HSE06+rVV10 on r²SCAN+rVV10 geometries run on single Rh atom on freestanding graphene with a double vacancy (remark: the same calculation in r2SCAN+rVV10 missed its lab check) finished: binding energy at the global-minimum site with respect to the free atom, positive if bound = 6.49 eV, energy at the penetration transition state, referenced to the free atom = -5.86 eV, energy of the lowest-energy site referenced to the adatom on the pristine sheet = -5.22 eV, energy relative to an adatom on the pristine sheet at the transition state for passing through = -4.59 eV
r²SCAN+rVV10 run on magnesium- and tin-codoped wurtzite GaN, with 25% and 25% of cation sites occupied, respectively, stress-free, one quasi-random Ga24Mg12Sn12N48 cell (remark: this method missed its lab check) finished: ε∞,⊥ = 5.87, ε∞ parallel to c = 6.11